First-principles data

HSE06 hybrid DFT predicts that an Ir<sub>5</sub>Rh<sub>4</sub>(100) slab (space group I4/mmm) (4.0 Å thick) has a density of states within about 0.2 eV of the Fermi level of 0.883 states/eV per atom.

r2SCAN meta-GGA gives a neutral antimony vacancy defect in CrPt<sub>6</sub>Sb (space group P4/mmm) (supercell size: 32 atoms) (remark: doubtful) a net spin moment of the cell of 14.12 μB.

r2SCAN meta-GGA gives a Hf<sub>5</sub>N<sub>4</sub>(101) slab (space group I4/m) (11.5 Å thick) a surface energy of 2.38 J/m2.

GGA-PBEsol predicts that a neutral magnesium vacancy defect (next to 10 Mg and 2 Y) in Mg<sub>14</sub>YSn (space group P-6m2) (supercell size: 32 atoms) has a density of states within about 0.4 eV of the Fermi level of 0.540 states/eV per atom.

PET-OMAD-S (machine-learned potential) predicts that MgCdZnS3 (space group P63mc) has a bulk modulus of 62 GPa.

rev-vdW-DF2 gives OsOBrCl (space group C2/c) a formation energy of -0.74 eV/atom.

r2SCAN meta-GGA gives oxygen substituting for boron (site 1 of 3) in YB<sub>4</sub> (space group P4/mbm) (site fraction 1/32) a lattice constant a of 7.090 Å, a lattice constant c of 4.116 Å, a mean distance from the doped site to its 5 nearest neighbours of 2.180 Å and a change in volume per atom of 2.064 %.

PET-MAD-S 1.6 (machine-learned potential) gives a neutral tantalum vacancy defect in Hf<sub>2</sub>TaS<sub>2</sub>Se<sub>4</sub> (space group P3m1) (36 atoms per supercell, pure elements as reference) (remark: doubtful: it includes the strain energy of another functional's geometry) a formation energy of 3.52 eV.

r2SCAN meta-GGA predicts that Mg8Hf3ZrPb4 (space group I4/mmm) has a density of 7.863 g/cm³, a mean distance to the nearest neighbour of 3.105 Å, a lattice constant a of 8.794 Å, a lattice constant c of 9.011 Å, a mean distance from Hf to its 12 nearest neighbours of 3.133 Å and a mean distance from Zr to its 12 nearest neighbours of 3.140 Å.

GGA-PBEsol predicts that copper substituting for platinum in Cs<sub>2</sub>PtF<sub>6</sub> (space group Fm-3m) (site fraction 1/4) has a substitution energy of 1.55 eV.

r²SCAN+rVV10 gives a BeCdSSe(11-20) slab (space group P3m1) (17.1 Å thick) (remark: doubtful: it includes the strain energy of another functional's geometry) a surface energy of 0.07 J/m2.

DFT-LDA predicts that the (111) surface of vacancy-ordered double perovskite Cs2SnBr6 (space group Fm-3m) (12.5 Å film) has an ionization energy of 6.51 eV.